We ran PBE0-D3(BJ)//ωB97X-D3(BJ) on the gas-phase dissociative electron attachment e⁻ + TiCl3(NMe2) → TiCl3 + NMe2⁻ (remark: not checked against measurements) and found that its thermochemical threshold energy at 0 K is 2.59 eV.
When the gas-phase reaction SiH3N(C(CH3)(NCH(CH3)2))(CH(CH3)2) → SiH3N(C(CH3)(NCHCH3))(CH(CH3)2) + CH3 is calculated with rev-vdW-DF2//PBE0-D3(BJ) (remark: not checked against measurements), the reaction enthalpy at 298 K is 295.3 kJ/mol.
When the Σ35 (513)[11-2] symmetric tilt grain boundary in rock-salt TiN is calculated with r2SCAN, the shortest N-N distance is 2.44 Å, the shortest N-Ti distance is 1.93 Å and the shortest Ti-Ti distance is 2.84 Å.
When a Xe atom (no bond to the surface) of reacted XeF2 (split into Xe (with no bond to the surface), F (on Ru) and HF (with H from the slab, with no bond to the surface)) on Ru(0001) with 1 ML of H in fcc sites (coverage 0.99 × 10¹⁴ cm⁻²) is calculated with RPBE ΔSCF on r²SCAN+rVV10 geometries (remark: not checked against measurements; other products may be lower), the core-level Xe 3d5/2 binding-energy shift (relative to Xe bonded to 2 F in gaseous XeF2, after adding the adsorbate-free surface's work function) is -4.80 eV.
We ran HSE06 on a substitutional Ga impurity at the Si site (Ga_Si) in α-quartz O2Si (space group P3221) (spin-polarized, total moment 2 μB at charge state +1 and 1 μB at charge state 0, not the lowest-energy structure but a metastable one at charge state 0) (remark: such energies were too low in their lab check) and found that its vertical emission energy if radiative (electron capture at charge +1) is 6.47 eV and its vertical photoionization energy (hole release from charge +1) is 1.35 eV.
We ran harmonic transition-state theory on r²SCAN+rVV10//rev-vdW-DF2 on the reaction AlClI* → AlI* + Cl* on Al-terminated γ-TiAl(110) (remark: the same calculation in rev-vdW-DF2 missed its lab check on barriers; the slab's lower magnetic state isn't used) and found that its log10 of the forward rate constant in s⁻¹ (200 °C) is 8.4, its log10 of the forward rate constant in s⁻¹ (300 °C) is 9.2, its log10 of the forward rate constant in s⁻¹ (400 °C) is 9.7 and its log10 of the backward rate constant in s⁻¹ (300 °C, per site at unit coverages) is 11.5.
When an O atom (bonded to 3 In and 1 Ga; 3.40 Å from the defect) at an O vacancy (charge 0; the missing O was bonded to 1 In, 1 Ga and 1 Zn; nearest metals In at 1.8 Å, Zn at 1.9 Å, Ga at 2.3 Å, In at 2.9 Å and In at 3.5 Å) in amorphous InGaZnO4 is calculated with HSE06 on r²SCAN geometries (remark: such values missed their lab check; a learned potential made the glass), the quadrupole coupling C_Q of ¹⁷O is 3.35 MHz.
When Si-Ge bond oxidation in an aqueous medium with H2O2 as the oxidizing agent (SiGe represented by a SiH2(GeH3)-GeH3 cluster) (stepwise oxidative pathway, 1 M etchant, 3 added explicit waters) is calculated with B3LYP-D4/C-PCM (remark: this method missed its lab check; ωB97M-V's barriers for Ge and SiGe are far above those from measured etch rates), the Gibbs energy rise at 25 °C (between the two points that set ωB97M-V's barrier) is 129.5 kJ/mol.
When the abstraction reaction MoF5 + CH3 → MoF4 + CH3F in the gas phase is calculated with ωB97M-V//ωB97X-D3(BJ) (remark: this method missed its lab check on transition metals' reaction enthalpies), the reaction enthalpy at 298 K is -84.2 kJ/mol, the Gibbs energy of reaction at 100 °C and 1 bar is -86.8 kJ/mol, the Gibbs energy of reaction at 200 °C and 1 bar is -86.8 kJ/mol, the Gibbs energy of reaction at 300 °C and 1 bar is -86.5 kJ/mol and the Gibbs energy of reaction at 400 °C and 1 bar is -85.8 kJ/mol.
When atomic H adsorbed on Rh(211) precovered with 15.0 H per nm² (1.07 nm² cell) is calculated with optB88-vdW//rev-vdW-DF2 (remark: the same calculation in rev-vdW-DF2 missed its lab check on clean surfaces), the formation energy (against H2(g)) is -0.29 eV and the change in adsorption energy from the clean surface (positive if weaker) is 0.23 eV.
When the gas-phase ion-pair formation e⁻ + Mo(EtCp)2H → Mo(EtCp)2⁺ + H⁻ + e⁻ is calculated with PBE0-D3(BJ)//ωB97X-D3(BJ) (remark: not checked against measurements), the thermochemical threshold energy at 0 K is 7.58 eV.
We ran ωB97M-V//ωB97X-D3(BJ) on the gas-phase protolysis Rh(CH2CHCHCH2)Cp + N2H4 → Rh(CH2CHCHCH2)(NH2NH) + CpH and found that its Eckart tunneling factor at the highest transition state (100 °C) is 1.1, its Eckart tunneling factor at the highest transition state (200 °C) is 1.1, its Eckart tunneling factor at the highest transition state (300 °C) is 1 and its Eckart tunneling factor at the highest transition state (400 °C) is 0.99.
When a Zn atom (neighbours O at 1.95, 1.96 and 1.99 Å; H at 1.67 Å; nearest metal Zn at 2.79 Å; 1.67 Å from the defect) at interstitial H (charge -1; as H on metal; nearest metals Zn at 1.7 Å, Zn at 1.8 Å, Zn at 2.2 Å, Zn at 2.7 Å and Zn at 2.9 Å) in a-InGaZnO (In:Ga:Zn = 1:1:4) is calculated with r2SCAN (remark: such values missed their lab check; a learned potential made the glass; usually not the lowest form at this charge), the quadrupole coupling C_Q of ⁶⁷Zn is 16.6 MHz and the field-gradient asymmetry η is 0.49.
When a substitutional Cr impurity at the C site (Cr_C) in 4H-CSi (4H, C(k) site, q = +1, 3 unpaired electrons, off-center Cr resembling an interstitial-vacancy pair, phonon-carrier scattering neglected, defect concentration 1×10²⁰ cm⁻³) is calculated with r²SCAN + T-matrix and Boltzmann transport (remark: this method missed its lab check on dopants that give free carriers; the defect's scattering is probably a little low; leaves out scattering by the defect's spin or reorientation), the mean phonon-defect scattering rate from the force-constant change alone (2 THz) is 0.43 ns⁻¹, the mean phonon-defect scattering rate from the force-constant change alone (3 THz) is 2.9 ns⁻¹, the mean phonon-defect scattering rate from the force-constant change alone (4 THz) is 15 ns⁻¹, the mean phonon-defect scattering rate from the force-constant change alone (6 THz) is 140 ns⁻¹, the mean phonon-defect scattering rate from the force-constant change alone (8 THz) is 190 ns⁻¹ and the mean phonon-defect scattering rate from the force-constant change alone (12 THz) is 160 ns⁻¹.
When a polar o-phase (Pca21) Hf0.5Zr0.5O2 (011) film with 8 layers of metal ions and vacuum on both sides (polar along c, Hf and Zr ordered in alternate layers, positive face with 1 adsorbed H2O minus 1 H⁺, negative face with 1 adsorbed H2O plus 1 H⁺, all per 37 Å²) is calculated with r²SCAN+rVV10 (remark: not checked against measurements), the surface energy (mean of both faces, relative to the crystal and free H2O at 0 K) is 1.02 J/m2, the energy relative to the bulk monoclinic (P21/c) phase and free H2O at 0 K is 338.5 meV per cation and the energy of the crystal that it was cut from relative to the bulk monoclinic (P21/c) phase is 38.7 meV per cation.
When the reactant complex of the gas-phase protolysis NiCp2 + HCOOH → Ni(HCOO)Cp + CpH (on the triplet surface) is calculated with ωB97X-D3(BJ), the entropy at 298 K and 1 bar relative to the separated reactants is -133.1 J/(mol K), the total Hirshfeld charge on the first reactant's atoms is 0.02 e and the net spin population on the first reactant's atoms is 2.00.